Computed values

[hybrid DFT (HSE06)] Na2ZnBr4 (Pnma): calculated direct band gap = 5.13 eV, calculated band gap with SOC = 4.96 eV
[hybrid DFT (HSE06)] lead zirconium oxide PbZrO4 (#4): calculated direct band gap = 2.77 eV, calculated band gap with SOC = 2.72 eV
[r²SCAN+U] magnesium nickel oxide Mg3NiO4 (#221): calculated direct band gap = 4.30 eV
[hybrid DFT (HSE06)] InGaSnO5 (P2/m): calculated direct band gap = 3.26 eV, calculated band gap with SOC = 3.26 eV
[hybrid DFT (HSE06)] LiGeTaO5 (C2/c): calculated direct band gap = 5.49 eV, calculated band gap with SOC = 5.44 eV
[HSE06+D3] BSe (#166): calculated direct band gap = 3.89 eV, calculated band gap with SOC = 2.41 eV, ρ_calc = 4.84 g/cm^3, energy relative to competing phases = 11 meV per atom
[hybrid DFT (HSE06)] SrSiO3 (Pm-3m): calculated direct band gap = 5.52 eV
[hybrid DFT (HSE06)] potassium calcium arsenide KCaAs (#129): calculated direct band gap = 2.26 eV, calculated band gap with SOC = 2.06 eV
[hybrid DFT (HSE06)] CuMo2O7 (P2/c): calculated direct band gap = 3.68 eV, ρ_calc = 3.83 g/cm^3, energy relative to competing phases = 37 meV per atom
[hybrid DFT (HSE06)] niobium vanadium oxide NbVO5 (#62): calculated direct band gap = 3.31 eV
[r²SCAN+U+rVV10] La4SnO8 (C2/m): calculated direct band gap = 3.24 eV
[hybrid DFT (HSE06)] Hg2ZnS3 (Cc): calculated direct band gap = 1.20 eV, calculated band gap with SOC = 1.19 eV
[hybrid DFT (HSE06)] beta-Zn2V2O7: calculated direct band gap = 3.74 eV
[HSE06+D3] HfZrS6 (Pm): calculated direct band gap = 1.97 eV, calculated band gap with SOC = 1.85 eV, ρ_calc = 4.88 g/cm^3, energy relative to competing phases = 0 meV per atom
[hybrid DFT (HSE06)] Cd2SbI (#33): calculated direct band gap = 1.50 eV, calculated band gap with SOC = 1.32 eV
[hybrid DFT (HSE06)] AgZn2GaS4 (I-42m): calculated direct band gap = 2.72 eV, calculated band gap with SOC = 2.71 eV